DFT results

According to RPBE on rescaled rev-vdW-DF2 geometries, a single Ru-for-Mo substitution 2.3 Å deep in the Mo/Si-terminated (110) slab of tetragonal MoSi2 (remark: the same calculation in rev-vdW-DF2 missed its lab check on pure metals) has a Ru-for-Mo substitution energy vs. solid ruthenium and molybdenum of 0.15 eV and a ΔE_seg (this site minus the equivalent site at 4.6 Å depth) of -0.22 eV.

At the RPBE on rescaled rev-vdW-DF2 geometries level, Ag substituted for one Si atom 0.3 Å below the Si-terminated C49-TiSi2(021) surface (cell axes ordered a < c < b) (remark: the same calculation in rev-vdW-DF2 missed its lab check on pure metals; the real surface would probably be partly covered by its own adatoms) shows an Ag-for-Si substitution energy vs. solid silver and silicon of 0.29 eV and a ΔE_seg (this site minus the equivalent site at 5.1 Å depth) of -1.07 eV.

At the r2SCAN+rVV10 on rescaled rev-vdW-DF2 geometries level, Ag in place of one Ni atom 1.4 Å below the Al-terminated NiAl(100) surface (remark: the same calculation in rev-vdW-DF2 missed its lab check on pure metals; the clean slab may be magnetic; metastable, as a structure with a displaced host atom lies lower) shows an Ag-for-Ni substitutional energy E_subst (reference states: pure solid Ag, pure ferromagnetic solid Ni) of 1.79 eV.

At the BEEF-vdW on rescaled rev-vdW-DF2 geometries level, Ag substituting for one Ti atom at a depth of 3.8 Å in Si/Ti-terminated Ti5Si3(0001) (remark: the same calculation in rev-vdW-DF2 missed its lab check on pure metals) shows an Ag-for-Ti substitution energy vs. solid silver and titanium of 2.34 eV.

According to BEEF-vdW on rescaled rev-vdW-DF2 geometries, Co in place of one Ru atom 3.0 Å below the Ru(10-10) surface (remark: the same calculation in rev-vdW-DF2 missed its lab check on pure metals; its moment differs between functionals, so its structure may too; a lower magnetic state may have been missed) has a substitutional defect formation energy E_f (μ_Co from ferromagnetic bulk Co, μ_Ru from bulk Ru) of 0.44 eV.

According to r2SCAN+rVV10 on rescaled rev-vdW-DF2 geometries, Nb substituting for one Ru atom at a depth of 2.1 Å in Al/Ru-terminated RuAl(110) (remark: the same calculation in rev-vdW-DF2 missed its lab check on pure metals; the slab may have a lower magnetic state) has a Nb-for-Ru substitution energy vs. solid niobium and ruthenium of -0.44 eV and a ΔE_seg (this site minus the equivalent site at 4.2 Å depth) of -0.93 eV.

According to rev-vdW-DF2, Sn_Zr in ZrSi2(021) (Si-terminated, site depth 4.3 Å) (axes c < a < b) (remark: this method missed its lab check on pure metals) has an impurity formation energy E_form for Sn in place of Zr, relative to the elemental solids α-Sn and Zr of 5.14 eV.

According to BEEF-vdW on rescaled rev-vdW-DF2 geometries, Zr in place of one Cu atom 2.5 Å below the Cu(110) surface (remark: the same calculation in rev-vdW-DF2 missed its lab check on pure metals) has a Zr-for-Cu substitution energy vs. solid zirconium and copper of 0.17 eV and a ΔE_seg (this site minus the equivalent site at 3.7 Å depth) of -0.28 eV.

According to BEEF-vdW on rescaled rev-vdW-DF2 geometries, Cu substituting for one Ti atom at a depth of 0.8 Å in Si/Ti-terminated TiSi(210) (axes b < c < a) (remark: the same calculation in rev-vdW-DF2 missed its lab check on pure metals) has a Cu-for-Ti substitution energy vs. solid copper and titanium of 1.97 eV and a ΔE_seg (this site minus the equivalent site at 5.1 Å depth) of -0.87 eV.

At the BEEF-vdW on rescaled rev-vdW-DF2 geometries level, one antimony atom incorporated on the nickel sublattice of NiSi at 5.0 Å below the Ni/Si-terminated (010) face (unit cell with b < a < c) (remark: the same calculation in rev-vdW-DF2 missed its lab check on pure metals) shows a reaction energy for substituting Sb for Ni, consuming SbH3(g) and releasing 3/2 H2(g) and ferromagnetic Ni(s) of 3.07 eV.

At the rev-vdW-DF2 level, one Ga_N substitutional defect at 0.8 Å depth under the ε-TaN(10-11) surface with N termination (Ga shifts off the site during geometry optimization) (remark: this method missed its lab check on pure metals) shows an energy of substituting Ga for N, with Ga supplied by gaseous GaH3 minus 3/2 H2 and N released as gaseous NH3 minus 3/2 H2 of -0.18 eV and a ΔE_seg (this site minus the equivalent site at 4.8 Å depth) of -5.86 eV.

At the RPBE on rescaled rev-vdW-DF2 geometries level, Rh in place of one Si atom in the top plane of the Si-terminated TaSi2(10-12) surface (Rh relaxes off the site) (remark: the same calculation in rev-vdW-DF2 missed its lab check on pure metals) shows a Rh-for-Si substitution energy vs. solid rhodium and silicon of 0.90 eV and a ΔE_seg (this site minus the equivalent site at 4.2 Å depth) of -0.17 eV.